{"compound": "CuLa3GeSe7", "space_group": "P6_3", "system": "selenium-site phosphorus (PSe) (site 1 of 3), sublattice concentration 1/14", "method": "PW91", "remark": "doubtful: it includes the strain energy of another functional's geometry", "ΔE_sub [eV]": 2.0}
{"compound": "Zn2Ni2SbAs", "space_group": "P4mm", "system": "arsenic-site silicon (SiAs), sublattice concentration 1/4", "method": "GGA-PBEsol", "ΔE_sub [eV]": 0.0}
{"compound": "InLiO (indium lithium oxide)", "space_group": "Cmmm", "system": "indium-site lead (PbIn), (110) biaxial strain ε_∥ = -0.8% (ordered-cell indexing), 1 of 8 sublattice sites", "method": "PET-OMAD-S (machine-learned potential)", "ΔE_sub [eV]": 0.4}
{"compound": "Ge4Se3S", "system": "sulfur-site antimony (SbS) in a sheet, sublattice concentration 1/4", "method": "GGA-PBE", "ΔE_sub [eV]": 1.6}
{"compound": "GaAlP2 (gallium aluminum phosphide)", "space_group": "P-4m2", "system": "aluminum-site zinc (ZnAl), sublattice concentration 1/8", "method": "RPBE", "remark": "doubtful: it includes the strain energy of another functional's geometry", "ΔE_sub [eV]": 1.4}
{"compound": "ScZnInO4", "space_group": "R3m", "system": "Ga substituting for Zn, 1 in 4", "method": "PET-OMat-S+D3(BJ) (machine-learned potential)", "ΔE_sub [eV]": -0.3}
{"compound": "InAl2N3 (indium aluminum nitride)", "space_group": "P3m1", "system": "aluminum-site germanium (GeAl) (site 1 of 4), sublattice concentration 1/12", "method": "GGA-PBEsol", "ΔE_sub [eV]": 2.9}
{"compound": "SnC (tin carbide)", "space_group": "P6_3mc", "system": "carbon-site nitrogen (NC) (site 2 of 3), sublattice concentration 1/24", "method": "GGA-PBE", "remark": "doubtful: it includes the strain energy of another functional's geometry", "ΔE_sub [eV]": -0.4}
{"compound": "Sr4Sn2BiSbP4", "space_group": "Fmm2", "system": "Ba substituting for Sr (next to 5 P and 1 Sn), 1 in 8", "method": "r²SCAN", "ΔE_sub [eV]": 0.0}
{"compound": "ScInGaN3 (scandium indium gallium nitride)", "space_group": "P3m1", "system": "gallium-site aluminum (AlGa), sublattice concentration 1/4", "method": "GGA-PBEsol", "ΔE_sub [eV]": -2.0}
{"compound": "Ge3Si3N8", "space_group": "R3", "system": "nitrogen-site carbon (CN) (next to 3 Si), sublattice concentration 1/16", "method": "GGA-PBE", "remark": "doubtful: it includes the strain energy of another functional's geometry", "ΔE_sub [eV]": 2.4}
{"compound": "La2AuAgSb4 (lanthanum gold silver antimonide)", "space_group": "P-4m2", "system": "silver-site indium (InAg), sublattice concentration 1/4", "method": "r²SCAN", "remark": "doubtful: it includes the strain energy of another functional's geometry", "ΔE_sub [eV]": 0.2}
{"compound": "CoAgAl", "space_group": "P3m1", "system": "Li substituting for Ag, 1 in 9", "method": "MACE-MPA-0 (machine-learned potential)", "ΔE_sub [eV]": -0.8}
{"compound": "Tl3SbS3", "space_group": "R3m", "system": "sulfur-site phosphorus (PS), sublattice concentration 1/12", "method": "r²SCAN+rVV10", "remark": "doubtful: it includes the strain energy of another functional's geometry", "ΔE_sub [eV]": 2.3}
{"compound": "K4CdAs2", "space_group": "R-3m", "system": "Ba substituting for K (10-fold site), 1 in 16", "method": "GGA-PBEsol", "remark": "doubtful", "ΔE_sub [eV]": -0.5}
{"compound": "GaAl5N6 (gallium aluminum nitride)", "space_group": "R3", "system": "aluminum-site magnesium (MgAl) (site 3 of 3), sublattice concentration 1/20", "method": "SevenNet-l3i5 (machine-learned potential)", "ΔE_sub [eV]": 2.6}